First-principles data

According to DFT-PBEsol, LaKI4 in P4/mmm, no. 123 has a volume per atom of 41 Å3/atom.